Task: estimate the PBEsol result for a V_S^× center (next to 1 Cd and 3 Hg) in ordered Cd0.5Hg0.5S in Cm (32-atom simulation cell, -2.4% equibiaxial strain parallel to (10-10)).
Answer: mean outward relaxation of the nearest neighbours around the defect -0.289 angstrom and greatest distance moved by any host atom 0.733 angstrom